HSE06 run on Cl2PtTe, neutral Te-on-Pt antisite defect (Te_Pt) in a sheet, 32-atom host supercell finished: calculated widest gap near the Fermi level = 2.372 eV, calculated gap between filled and empty levels = 2.372 eV
HSE06 run on Ag2AlGaS4 [#5] finished: density = 4.248 g/cm³, mean distance to the nearest neighbour = 2.341 Å, mean distance from Ga to its 4 nearest neighbours = 2.287 Å, mean distance from Al to its 4 nearest neighbours = 2.260 Å
r2SCAN run on Mg8Ag6Sn [R-3] finished: formation energy = -0.11 eV/atom
r2SCAN run on Cu2Ga2SeTe3 [C2], neutral Se vacancy, 32-atom cell, from the pure elements finished: formation energy = 2.86 eV
HSE06 run on SrY2F8 [P4/mmm], O substituting for F, 1 in 24 finished: substitution energy = 3.97 eV
WC run on CdPb4S3Se2(100) [#107], 4.2 Å thin film finished: electron affinity = 3.32 eV
r2SCAN run on RhPtAl2 [P4/mmm] finished: density = 10.59 g/cm³, mean distance to the nearest neighbour = 2.632 Å, mean distance from Rh to its 8 nearest neighbours = 2.632 Å, mean distance from Pt to its 8 nearest neighbours = 2.632 Å
BEEF-vdW run on Fe2CoSn [F-43m], Pb substituting for Sn, 1 in 8 finished: density of states within about 0.4 eV of the Fermi level = 0.769 states/eV per atom, spin polarisation near the Fermi level = -35.43 %, net spin moment of the cell = 44.77 μB, largest spin moment on one atom = 2.735 μB
HSE06 run on MgNNi(110) [#123], 8.8 Å thin film (remark: doubtful) finished: work function = 4.07 eV
PBEsol run on MgNi2P2 [I4/mmm], (100) surface, 7.6 Å film finished: surface energy = 1.23 J/m2
PBEsol run on CoH3Lu(100) [#63], 3.5 Å thin film finished: electron affinity = 2.65 eV
TM run on As3CuGe2(100) [#44], 7.9 Å thin film (remark: doubtful: it includes the strain energy of another functional's geometry) finished: surface energy = 0.68 J/m2
r2SCAN run on CsTaSBr4 [C2], (100) surface, 11.3 Å film finished: electron affinity = 4.50 eV
BEEF-vdW run on Cs4Mg2SnSi [Amm2] finished: transverse speed of sound in a polycrystal = 1.161 km/s, elastic Debye temperature = 106.8 K
r2SCAN+SOC run on GeRu4Si3 [#123] finished: density of states within about 0.4 eV of the Fermi level = 0.141 states/eV per atom
r2SCAN run on CsK3Te2Cl8I4 [P-4m2] finished: onset of strong absorption (10 per μm) = 2.345 eV, reflectance at 589 nm = 21.36 %, refractive index at 589 nm = 2.719, extinction coefficient at 589 nm = 0.004, refractive index at 193 nm = 1.293, extinction coefficient at 193 nm = 0.335
PBEsol run on Al3N4Sc [#38], As replacing N (As_N) (next to 4 Al), 1 in every 32 substituted finished: calculated widest gap near the Fermi level = 2.012 eV, calculated gap between filled and empty levels = 2.012 eV
PBEsol+DMFT run on CoNiW2P4 [P-3m1], neutral Ni vacancy, 32-atom cell finished: largest lasting moment of a d shell in the paramagnet = 0.100 μB, largest instantaneous moment of a d shell = 1.312 μB
TM run on Al3GaIn4N8 [#6], neutral Ga-on-In antisite defect (Ga_In) (site 4 of 4), supercell size: 32 atoms, reference: pure elements (remark: doubtful: it includes the strain energy of another functional's geometry) finished: formation energy = -1.34 eV
PBEsol run on Au3Ca4CdZn8 [#8] finished: density of states within about 0.4 eV of the Fermi level = 0.510 states/eV per atom, energy of mixing from CaAuZn2 and CaCdZn2 in the Cmcm structure = 7.196 meV/atom
PET-OMat-S (machine-learned potential) run on Mn11Si5 [#221], Al replacing Si (Al_Si) (site 1 of 3), 1 in every 10 substituted finished: substitution energy = 0.40 eV
LDA run on Ga2I6Sn [#146], isolated sheet, 1L finished: calculated band gap = 2.19 eV
MS-PBEl run on C49-titanium disilicide, Mo replacing Ti (Mo_Ti), x_Mo = 10% finished: density of states within about 0.4 eV of the Fermi level = 0.331 states/eV per atom
N12 run on Al3Pd4Y [#166], Ga replacing Al (Ga_Al) (7-fold site), 1 in every 12 substituted (remark: doubtful: it includes the strain energy of another functional's geometry) finished: substitution energy = 0.13 eV